Formula, Symmetry, System, experiment, Method, Remark, Result
ZrMnPt2, I-4m2, "(100) surface, 3.9 Å film", -, PBEsol, -, work function 3.39 eV
YWN3 (001) surface, "Cmcm, #63", d_slab = 9.0 Å, -, PBEsol, -, electron affinity 5.00 eV
Pt2SSe3, -, "neutral vacant selenium site (Va_Se) (site 1 of 6) in a sheet, 36-atom host supercell", -, GFN1-xTB (tight binding), -, calculated widest gap near the Fermi level 0.568 eV; calculated gap between filled and empty levels 0.568 eV
SrCa2LaIr, "P4/mmm, #123", "neutral calcium-on-strontium antisite (Ca_Sr), pure-element reservoirs, 30-atom supercell", -, HSE06, doubtful: it includes the strain energy of another functional's geometry, formation energy -0.01 eV
SrSn2As2 (11-20) surface, "R-3m, #166", d_slab = 8.4 Å, -, r2SCAN, -, ionization potential 3.99 eV
Zr (110) surface, "Fm-3m, #225", d_slab = 4.7 Å, Zr (P63/mmc): work function = 4.1 eV (thermionic emission), PBEsol+SOC, -, work function 3.35 eV
AgZnVO4, -, "(100) film, thickness ≈ 8 Å, Se substituted for the outermost O", -, HISS, -, calculated smallest direct gap 2.715 eV
Sc6P3As2Sb, "P-1, #2", "substitutional magnesium impurity at the scandium site (Mg_Sc) (next to 2 As, 3 P and 1 Sb), 1 out of 18", -, r²SCAN+SOC, doubtful: it includes the strain energy of another functional's geometry, substitution energy 2.42 eV
Zr2Ru3NiSi2Ge, "Amm2, #38", -, -, PBEsol, -, density of states within about 0.4 eV of the Fermi level 0.612 states/eV per atom; shear modulus (Hill average) 70.53 GPa; Young's modulus (Hill average) 189.8 GPa; highest zone-centre vibration of the computed cell 426.9 cm⁻¹; Poisson's ratio (Hill average) 0.345; longitudinal speed of sound in a polycrystal 5.977 km/s
In2Al5GeSb6, "P1, #1", distant dopant pair, -, r2SCAN, -, lattice constant a 7.640 Å; lattice constant b 7.619 Å; lattice constant c 15.73 Å; shortest distance between the two Ge atoms 7.402 Å
Sc2Pd3Al, "P-3m1, #164", "substitutional cadmium impurity at the aluminum site (Cd_Al), 1 out of 8", -, r2SCAN, -, substitution energy 0.67 eV
MgHf2Zr, P4mm, "(110) surface, 8.8 Å film", -, r2SCAN, -, mean distance to the nearest neighbour 3.008 Å; distance between the film's outermost nuclei 6.605 Å; shortest distance between two atoms 2.961 Å
TaNbNi2, "Imma, #74", -, -, HSE06, -, calculated band gap 0.00 eV
CdGeBr4, "C2/m, #12", "sheet, 2 monolayers", -, HSE12s, -, ionization potential 7.07 eV
VTlF2, -, "(11-20) film, ≈10-Å-thick layer with the outermost Tl substituted by In, indices in the ordered crystal's lattice basis", -, PBEsol, -, mean distance to the nearest neighbour 2.301 Å; height between the outermost atoms 7.981 Å; distance from a replaced site to the nearest atom of the rest of the film 3.148 Å
Mg2Zn3Al2, C2/m, "(110) surface, 11.1 Å film", -, r2SCAN, -, surface energy 0.91 J/m²